| compound | space group | case | functional | remark | result |
|---|---|---|---|---|---|
| NiPY | P6<sub>3</sub>/mmc, #194 | at the r2SCAN equilibrium geometry | DFT (r2SCAN) | - | product ρλ of resistivity and mean free path (constant mean free path, along a) 14.8 ×10⁻¹⁶ Ω m²; product ρλ of resistivity and mean free path (constant mean free path, along c) 19.6 ×10⁻¹⁶ Ω m²; product ρλ of resistivity and mean free path (constant mean free path, from the conductivity's mean over directions) 16.1 ×10⁻¹⁶ Ω m² |
| Au2InGa2 | P63/mmc | - | hybrid DFT (HSE06) | not checked against measurements | product ρλ of resistivity and mean free path (constant mean free path, along a) 10.2 ×10⁻¹⁶ Ω m²; product ρλ of resistivity and mean free path (constant mean free path, along c) 19.9 ×10⁻¹⁶ Ω m²; product ρλ of resistivity and mean free path (constant mean free path, averaged over directions) 12.2 ×10⁻¹⁶ Ω m² |
| Ir<sub>5</sub>La | P6/mmm, #191 | at the r2SCAN equilibrium geometry | DFT (PBEsol) | - | product ρλ of resistivity and mean free path (constant mean free path, along a) 9.40 ×10⁻¹⁶ Ω m²; product ρλ of resistivity and mean free path (constant mean free path, along c) 5.63 ×10⁻¹⁶ Ω m²; product ρλ of resistivity and mean free path (constant mean free path, from the conductivity's mean over directions) 7.69 ×10⁻¹⁶ Ω m² |
| Au<sub>7</sub>Ge<sub>2</sub>K<sub>4</sub> | R-3m, #166 | at the r2SCAN equilibrium geometry | LAK | - | product ρλ of resistivity and mean free path (constant mean free path, along a) 54.6 ×10⁻¹⁶ Ω m²; product ρλ of resistivity and mean free path (constant mean free path, along c) 29.3 ×10⁻¹⁶ Ω m²; product ρλ of resistivity and mean free path (constant mean free path, from the conductivity's mean over directions) 42.4 ×10⁻¹⁶ Ω m² |
| L21 InNi<sub>2</sub>Zr | - | at the r2SCAN equilibrium geometry | hybrid DFT (HSE06) | - | product ρλ of resistivity and mean free path (constant mean free path) 11.6 ×10⁻¹⁶ Ω m² |
| Zr5AlSb3 | P63/mcm | r2SCAN structure | hybrid DFT (HSE06) | - | product ρλ of resistivity and mean free path (constant mean free path, along a) 34.1 ×10⁻¹⁶ Ω m²; product ρλ of resistivity and mean free path (constant mean free path, along c) 30.4 ×10⁻¹⁶ Ω m²; product ρλ of resistivity and mean free path (constant mean free path, from the conductivity's mean over directions) 32.7 ×10⁻¹⁶ Ω m² |
| GeNV<sub>3</sub> | Cmcm, #63 | r2SCAN-optimized geometry with lattice parameters a < c < b | hybrid DFT (HSE06) | a lower, magnetic state may exist | product ρλ of resistivity and mean free path (constant mean free path, along a) 13.5 ×10⁻¹⁶ Ω m²; product ρλ of resistivity and mean free path (constant mean free path, along b) 13.3 ×10⁻¹⁶ Ω m²; product ρλ of resistivity and mean free path (constant mean free path, along c) 13.0 ×10⁻¹⁶ Ω m²; product ρλ of resistivity and mean free path (constant mean free path, from the conductivity's mean over directions) 13.2 ×10⁻¹⁶ Ω m² |
| NaZnSb | P4/nmm | r2SCAN structure | DFT (PBEsol) | it has a gap, or nearly one, in some functional, so may be no metal | product ρλ of resistivity and mean free path (constant mean free path, along a) 61.7 ×10⁻¹⁶ Ω m²; product ρλ of resistivity and mean free path (constant mean free path, along c) 381 ×10⁻¹⁶ Ω m²; product ρλ of resistivity and mean free path (constant mean free path, from the conductivity's mean over directions) 85.7 ×10⁻¹⁶ Ω m² |
| B<sub>4</sub>MgOs<sub>3</sub> | Cmcm, #63 | r2SCAN-optimized geometry with lattice parameters a < c < b | r2SCAN + SOC | - | product ρλ of resistivity and mean free path (constant mean free path, along a) 16.5 ×10⁻¹⁶ Ω m²; product ρλ of resistivity and mean free path (constant mean free path, along b) 51.8 ×10⁻¹⁶ Ω m²; product ρλ of resistivity and mean free path (constant mean free path, along c) 11.2 ×10⁻¹⁶ Ω m²; product ρλ of resistivity and mean free path (constant mean free path, from the conductivity's mean over directions) 17.7 ×10⁻¹⁶ Ω m² |
| NaAuGe | Imm2 | r2SCAN structure, axes a < b < c | LAK | - | product ρλ of resistivity and mean free path (constant mean free path, along a) 12.8 ×10⁻¹⁶ Ω m²; product ρλ of resistivity and mean free path (constant mean free path, along b) 38.1 ×10⁻¹⁶ Ω m²; product ρλ of resistivity and mean free path (constant mean free path, along c) 18.8 ×10⁻¹⁶ Ω m²; product ρλ of resistivity and mean free path (constant mean free path, from the conductivity's mean over directions) 19.1 ×10⁻¹⁶ Ω m² |
| LaPd2Si2 | I4/mmm | - | DFT (PBEsol) | not checked against measurements | product ρλ of resistivity and mean free path (constant mean free path, along a) 14.8 ×10⁻¹⁶ Ω m²; product ρλ of resistivity and mean free path (constant mean free path, along c) 8.49 ×10⁻¹⁶ Ω m²; product ρλ of resistivity and mean free path (constant mean free path, averaged over directions) 11.9 ×10⁻¹⁶ Ω m² |
| As<sub>2</sub>Ir<sub>2</sub>La | P4/nmm, #129 | at the r2SCAN equilibrium geometry | DFT (PBEsol) | - | product ρλ of resistivity and mean free path (constant mean free path, along a) 16.9 ×10⁻¹⁶ Ω m²; product ρλ of resistivity and mean free path (constant mean free path, along c) 27.6 ×10⁻¹⁶ Ω m²; product ρλ of resistivity and mean free path (constant mean free path, from the conductivity's mean over directions) 19.4 ×10⁻¹⁶ Ω m² |
| CuAl2-type NiZr<sub>2</sub> | - | at the r2SCAN equilibrium geometry | LAK | - | product ρλ of resistivity and mean free path (constant mean free path, along a) 14.7 ×10⁻¹⁶ Ω m²; product ρλ of resistivity and mean free path (constant mean free path, along c) 19.2 ×10⁻¹⁶ Ω m²; product ρλ of resistivity and mean free path (constant mean free path, from the conductivity's mean over directions) 16.0 ×10⁻¹⁶ Ω m² |
| L21 AlCu<sub>2</sub>Sc | - | at the r2SCAN equilibrium geometry | DFT (PBEsol) | - | product ρλ of resistivity and mean free path (constant mean free path) 12.2 ×10⁻¹⁶ Ω m² |
| anti-NiAs-type NNb | - | at the r2SCAN equilibrium geometry | r2SCAN + SOC | - | product ρλ of resistivity and mean free path (constant mean free path, along a) 28.6 ×10⁻¹⁶ Ω m²; product ρλ of resistivity and mean free path (constant mean free path, along c) 20.0 ×10⁻¹⁶ Ω m²; product ρλ of resistivity and mean free path (constant mean free path, from the conductivity's mean over directions) 25.0 ×10⁻¹⁶ Ω m² |
| AlAu<sub>2</sub>Ti | Fm-3m, #225 | at the r2SCAN equilibrium geometry | LAK | the lattice has imaginary phonons at 295 K in one or more functionals | product ρλ of resistivity and mean free path (constant mean free path) 13.4 ×10⁻¹⁶ Ω m² |
| SrNi2Ge | P63/mmc | - | TASK | not checked against measurements | product ρλ of resistivity and mean free path (constant mean free path, along a) 7.40 ×10⁻¹⁶ Ω m²; product ρλ of resistivity and mean free path (constant mean free path, along c) 129 ×10⁻¹⁶ Ω m²; product ρλ of resistivity and mean free path (constant mean free path, averaged over directions) 10.8 ×10⁻¹⁶ Ω m² |
| AuZr<sub>2</sub> | I4/mmm, #139 | at the r2SCAN equilibrium geometry | LAK | the lattice has imaginary phonons at 295 K in one or more functionals | product ρλ of resistivity and mean free path (constant mean free path, along a) 19.3 ×10⁻¹⁶ Ω m²; product ρλ of resistivity and mean free path (constant mean free path, along c) 23.5 ×10⁻¹⁶ Ω m²; product ρλ of resistivity and mean free path (constant mean free path, from the conductivity's mean over directions) 20.5 ×10⁻¹⁶ Ω m² |
| ZrVP | Pnma | r2SCAN structure, axes b < a < c | LAK | - | product ρλ of resistivity and mean free path (constant mean free path, along a) 21.4 ×10⁻¹⁶ Ω m²; product ρλ of resistivity and mean free path (constant mean free path, along b) 26.3 ×10⁻¹⁶ Ω m²; product ρλ of resistivity and mean free path (constant mean free path, along c) 22.6 ×10⁻¹⁶ Ω m²; product ρλ of resistivity and mean free path (constant mean free path, from the conductivity's mean over directions) 23.3 ×10⁻¹⁶ Ω m² |
| Li<sub>2</sub>Sb | P-62c, #190 | at the r2SCAN equilibrium geometry | hybrid DFT (HSE06) | this method found a gap on its coarse mesh, which may be false | product ρλ of resistivity and mean free path (constant mean free path, along a) 332 ×10⁻¹⁶ Ω m²; product ρλ of resistivity and mean free path (constant mean free path, along c) 21.8 ×10⁻¹⁶ Ω m²; product ρλ of resistivity and mean free path (constant mean free path, from the conductivity's mean over directions) 57.8 ×10⁻¹⁶ Ω m² |
| AsCuLi<sub>2</sub> | P6<sub>3</sub>/mmc, #194 | at the r2SCAN equilibrium geometry | LAK | - | product ρλ of resistivity and mean free path (constant mean free path, along a) 55.2 ×10⁻¹⁶ Ω m²; product ρλ of resistivity and mean free path (constant mean free path, along c) 189 ×10⁻¹⁶ Ω m²; product ρλ of resistivity and mean free path (constant mean free path, from the conductivity's mean over directions) 72.2 ×10⁻¹⁶ Ω m² |
| AuIn<sub>2</sub> | Fm-3m, #225 | at the r2SCAN equilibrium geometry | r2SCAN + SOC | - | product ρλ of resistivity and mean free path (constant mean free path) 11.5 ×10⁻¹⁶ Ω m² |
| B<sub>2</sub>LaOs<sub>2</sub> | Fddd, #70 | r2SCAN-relaxed structure, a < b < c | LAK | - | product ρλ of resistivity and mean free path (constant mean free path, along a) 46.1 ×10⁻¹⁶ Ω m²; product ρλ of resistivity and mean free path (constant mean free path, along b) 19.7 ×10⁻¹⁶ Ω m²; product ρλ of resistivity and mean free path (constant mean free path, along c) 22.0 ×10⁻¹⁶ Ω m²; product ρλ of resistivity and mean free path (constant mean free path, from the conductivity's mean over directions) 25.4 ×10⁻¹⁶ Ω m² |
| CuNi<sub>2</sub>Ti | Pmmn, #59 | r2SCAN-optimized geometry with lattice parameters a < c < b | DFT (r2SCAN) | - | product ρλ of resistivity and mean free path (constant mean free path, along a) 9.03 ×10⁻¹⁶ Ω m²; product ρλ of resistivity and mean free path (constant mean free path, along b) 10.1 ×10⁻¹⁶ Ω m²; product ρλ of resistivity and mean free path (constant mean free path, along c) 22.1 ×10⁻¹⁶ Ω m²; product ρλ of resistivity and mean free path (constant mean free path, from the conductivity's mean over directions) 11.7 ×10⁻¹⁶ Ω m² |
| CaCd<sub>2</sub> | Imma, #74 | r2SCAN-relaxed structure, a < b < c | hybrid DFT (HSE06) | - | product ρλ of resistivity and mean free path (constant mean free path, along a) 15.4 ×10⁻¹⁶ Ω m²; product ρλ of resistivity and mean free path (constant mean free path, along b) 14.0 ×10⁻¹⁶ Ω m²; product ρλ of resistivity and mean free path (constant mean free path, along c) 14.1 ×10⁻¹⁶ Ω m²; product ρλ of resistivity and mean free path (constant mean free path, from the conductivity's mean over directions) 14.5 ×10⁻¹⁶ Ω m² |
| cementite-type PPd<sub>3</sub> | - | geometry optimized at the r²SCAN level, axis convention c < a < b | hybrid DFT (HSE06) | - | product ρλ of resistivity and mean free path (constant mean free path, along a) 16.0 ×10⁻¹⁶ Ω m²; product ρλ of resistivity and mean free path (constant mean free path, along b) 19.6 ×10⁻¹⁶ Ω m²; product ρλ of resistivity and mean free path (constant mean free path, along c) 17.3 ×10⁻¹⁶ Ω m²; product ρλ of resistivity and mean free path (constant mean free path, from the conductivity's mean over directions) 17.5 ×10⁻¹⁶ Ω m² |
| Bi<sub>2</sub>Ni | C2/m, #12 | structure optimized with r2SCAN, axes chosen so that a > c > b | r2SCAN + SOC | - | product ρλ of resistivity and mean free path (constant mean free path, from the conductivity's mean over directions) 21.9 ×10⁻¹⁶ Ω m² |
| MnP-type GePd | Pnma, #62 | r2SCAN-optimized geometry with lattice parameters b < a < c | DFT (r2SCAN) | - | product ρλ of resistivity and mean free path (constant mean free path, along a) 13.1 ×10⁻¹⁶ Ω m²; product ρλ of resistivity and mean free path (constant mean free path, along b) 14.4 ×10⁻¹⁶ Ω m²; product ρλ of resistivity and mean free path (constant mean free path, along c) 19.3 ×10⁻¹⁶ Ω m²; product ρλ of resistivity and mean free path (constant mean free path, from the conductivity's mean over directions) 15.2 ×10⁻¹⁶ Ω m² |
| Ga<sub>3</sub>Re | P4<sub>2</sub>/mnm, #136 | at the r2SCAN equilibrium geometry | hybrid DFT (HSE06) | - | product ρλ of resistivity and mean free path (constant mean free path, along a) 34.8 ×10⁻¹⁶ Ω m²; product ρλ of resistivity and mean free path (constant mean free path, along c) 29.0 ×10⁻¹⁶ Ω m²; product ρλ of resistivity and mean free path (constant mean free path, from the conductivity's mean over directions) 32.7 ×10⁻¹⁶ Ω m² |
| beta-NbPd<sub>3</sub> | - | geometry optimized at the r²SCAN level, axis convention c < a < b | DFT (r2SCAN) | - | product ρλ of resistivity and mean free path (constant mean free path, along a) 9.73 ×10⁻¹⁶ Ω m²; product ρλ of resistivity and mean free path (constant mean free path, along b) 58.1 ×10⁻¹⁶ Ω m²; product ρλ of resistivity and mean free path (constant mean free path, along c) 33.3 ×10⁻¹⁶ Ω m²; product ρλ of resistivity and mean free path (constant mean free path, from the conductivity's mean over directions) 20.0 ×10⁻¹⁶ Ω m² |
| Bi<sub>2</sub>Zr | Pnnm, #58 | geometry optimized at the r²SCAN level, axis convention c < a < b | hybrid DFT (HSE06) | without dispersion, so weakly bound layers or chains may lie too far apart | product ρλ of resistivity and mean free path (constant mean free path, along a) 145 ×10⁻¹⁶ Ω m²; product ρλ of resistivity and mean free path (constant mean free path, along b) 65.1 ×10⁻¹⁶ Ω m²; product ρλ of resistivity and mean free path (constant mean free path, along c) 82.7 ×10⁻¹⁶ Ω m²; product ρλ of resistivity and mean free path (constant mean free path, from the conductivity's mean over directions) 87.4 ×10⁻¹⁶ Ω m² |
| InLa<sub>2</sub>Ni<sub>2</sub> | Pbam, #55 | geometry optimized at the r²SCAN level, axis convention c < a < b | DFT (PBEsol) | - | product ρλ of resistivity and mean free path (constant mean free path, along a) 31.9 ×10⁻¹⁶ Ω m²; product ρλ of resistivity and mean free path (constant mean free path, along b) 23.2 ×10⁻¹⁶ Ω m²; product ρλ of resistivity and mean free path (constant mean free path, along c) 14.6 ×10⁻¹⁶ Ω m²; product ρλ of resistivity and mean free path (constant mean free path, from the conductivity's mean over directions) 21.0 ×10⁻¹⁶ Ω m² |